First-principles data

compound; functional; shortest adatom–W bond length at the saddle point of the hop with the lowest activation energy [Å]; transition-state height above the clean surface's topmost atom, for the lowest-barrier hop [Å]; q_Bader at the saddle point of the easiest hop [e]; adatom spin moment magnitude (Hirshfeld) at the lowest-barrier hopping saddle point [μ_B]
a single Fe adatom on W(110); r2SCAN+rVV10; 2.43; 1.96; 0.06; 3.06